First-principles data

Compound & System & Theory & Remark & Mean energy of the majority-spin Re d level in the valence band (above the valence band edge) [eV] & Bottom of the majority-spin Re d level in the valence band (above the valence band edge) [eV] & Top of the majority-spin Re d level in the valence band (above the valence band edge) [eV] & Filling of the majority-spin Re d level in the valence band [%] & Share on Re of the majority-spin Re d level in the valence band [%] \\
\hline
HfS2(P-3m1):Re_Hf 2.08%, 3.1×10²⁰ cm⁻³ & layered bulk, neutral dopants in a periodic supercell, undoped r2SCAN+rVV10 lattice parameters, without SOC & TASK on r2SCAN+rVV10 geometries & not checked against measurements & -0.11 & -0.22 & -0.02 & 100 & 39 \\